Li2TlSbBr6 (R-3) / r2SCAN+rVV10 / theoretical band-gap energy 2.6 eV
tetragonal Hf4AgAu (P4/mmm) / DFT-r2SCAN / bulk modulus B_0 131 GPa